[DFT (r2SCAN)] Ti2GaO in R3m: unit-cell edge length a = 2.904 angstrom, lattice parameter c = 20.91 angstrom, D_calc = 5.920 g/cm^3, average nearest-neighbor distance ⟨dNN⟩ = 2.280 angstrom
[hybrid DFT (HSE06)] PbZn3S2Se2 in Cmm2: unit-cell edge length a = 7.879 angstrom, b lattice parameter = 9.055 angstrom, lattice parameter c = 5.437 angstrom, D_calc = 5.354 g/cm^3, average nearest-neighbor distance ⟨dNN⟩ = 2.445 angstrom, mean nearest-neighbour (NN) distance of sulfur for a coordination number of 3 = 2.358 angstrom
[DFT (r2SCAN)] Zn2CdCaS4 in Amm2, -0.75% [100] uniaxial strain: unit-cell edge length a = 3.973 angstrom, b lattice parameter = 7.973 angstrom, lattice parameter c = 11.85 angstrom, D_calc = 3.642 g/cm^3, average nearest-neighbor distance ⟨dNN⟩ = 2.414 angstrom, min. Zn–1NN distance = 2.331 angstrom
[DFT (r2SCAN)] ZrTiMoCu in F-43m: unit-cell edge length a = 6.403 angstrom, D_calc = 7.554 g/cm^3, average nearest-neighbor distance ⟨dNN⟩ = 2.773 angstrom
[DFT (r2SCAN)] InPd7 in I4/mmm: unit-cell edge length a = 3.940 angstrom, lattice parameter c = 15.89 angstrom, D_calc = 11.57 g/cm^3, average nearest-neighbor distance ⟨dNN⟩ = 2.781 angstrom, min. Pd–1NN distance = 2.779 angstrom, maximum first-shell bond length around palladium = 2.812 angstrom
[DFT-PBEsol] Al2Ga5SbAs6 in R3m, +2% [11-20] uniaxial strain: unit-cell edge length a = 4.053 angstrom, lattice parameter c = 69.27 angstrom, D_calc = 4.860 g/cm^3, average nearest-neighbor distance ⟨dNN⟩ = 2.465 angstrom, min. Sb–1NN distance = 2.565 angstrom, maximum first-shell bond length around antimony = 2.639 angstrom
[DFT (r2SCAN)] Nb5Zr in Cmmm: unit-cell edge length a = 4.707 angstrom, b lattice parameter = 10.10 angstrom, lattice parameter c = 4.730 angstrom, D_calc = 8.205 g/cm^3, average nearest-neighbor distance ⟨dNN⟩ = 2.853 angstrom
[DFT (r2SCAN)] Mo2Ti3 in R-3m, ε_biax = -1% in the (0001) plane: unit-cell edge length a = 4.449 angstrom, lattice parameter c = 14.01 angstrom, D_calc = 6.958 g/cm^3, average nearest-neighbor distance ⟨dNN⟩ = 2.636 angstrom, min. Ti–1NN distance = 2.649 angstrom, maximum first-shell bond length around titanium = 3.199 angstrom